DFT results

Formula  Space group  Case  Method  Remark  Result
cleavage of CH2* into CH* and H* on Ir(111) with 7.8 CH per nm² preadsorbed  -  surface cell area 1.03 nm²  rev-vdW-DF2  not checked against measurements  reaction energy E_rxn, non-interacting separate adsorbates -0.25 eV
hydrogenated amorphous silicon carbonitride (SiCN:H) with 39% H (modelled as Si36N22C28H54)  -  reaction Si-H + HCl → Si-Cl + H2 of one molecule with one Si-H bond, at one 1.49 Å bond picked as typical, with the attacked Si bonded to 2 H and 2 C, and the leaving H to 1 Si  r²SCAN+rVV10  not checked against measurements; the glass is a bond-switching model  energy of the molecular precursor state relative to the gas-phase molecule plus the empty glass -0.61 eV
the Σ5 (310)[001] symmetric tilt grain boundary in rutile TiO2  -  -  DFT-PBEsol  not checked against measurements; may depend on the cell's size  work of separation per unit area 0.74 J/m²
gas-phase proton-transfer reaction NbBr5 + N2H4 → Nb(NH2NH)Br4 + HBr  -  -  transition-state theory with Eckart tunneling on r²SCAN-D4//ωB97X-D3(BJ)  the same calculation in ωB97M-V missed its lab check on rates; overstated, as the saddle lies below the reactants  decadic logarithm of the reaction rate constant in cm³ per molecule per second at 100 °C in the high-pressure limit -10.8; decadic logarithm of the reaction rate constant in cm³ per molecule per second at 200 °C in the high-pressure limit -11.8; decadic logarithm of the reaction rate constant in cm³ per molecule per second at 300 °C in the high-pressure limit -12.5; decadic logarithm of the reaction rate constant in cm³ per molecule per second at 400 °C in the high-pressure limit -12.9
SiC  P63mc  S on C's site at the Si core of the basal 30° Shockley partial, 4H polytype, Burgers vector 1/3⟨1-100⟩, line along ⟨11-20⟩, glide plane (0001), core structure: glide set, with its core atoms paired along the line, one defect per 12.3 Å of line  dielectric-dependent r²SCAN hybrid on r²SCAN geometries  the same calculation in r2SCAN missed its lab check in Si  defect–dislocation interaction energy at defect charge q = +2, with attraction counted as positive 0.85 eV
the aqueous oxidation of the Si-Si bond of SiH2(SiH3)-SiH3 (a cluster model of silicon) by Cl2  -  3 further explicit waters, etchant at 1 mol/L, one-step oxidation  LC-ωPBE-D3(BJ)/SMD//B3LYP-D4  this method missed its lab check; the change with temperature is unreliable  lg(k/s⁻¹) per bond from Eyring theory at 80 °C and c(etchant) = 1 mol/L -5.3
wet-etch reaction in which aqueous F⁻ breaks the Si-Si bond of silicon modeled as a SiHF2-SiH3 cluster  -  explicit solvation by 3 further H2O, 1 mol dm⁻³ etchant, associative mechanism as an alternative to the lowest route found  DLPNO-CCSD(T)/CBS//B3LYP-D4 plus ωB97M-V/SMD solvation  this method missed its lab check  ΔG‡ at 25 °C (maximum rise in G from the reactants or any prior minimum) 84.8 kJ mol⁻¹
initially bare Al(110), after adsorbing 1.1 Br per nm²  -  0.90 nm² cell  r²SCAN+rVV10  this method missed its lab check on level shifts  work function 4.69 eV; work function change relative to the unmodified surface 0.51 eV